First-principles data

* rutile SnO2, substitutional Si impurity at the Sn site, charge +1, spin 1/2, about C2v symmetry, nucleus: Sn with 6 O at 2.05 to 2.14 Å, 4.13 Å from the atom with the most spin, mean of 4 alike: PBEsol on HSE06 geometries (remark: the isotropic part lacks core polarization) ¹¹⁹Sn isotropic hyperfine parameter 19.7 MHz, anisotropic ¹¹⁹Sn hyperfine coupling constant b (A∥ = a + 2b) -0.38 MHz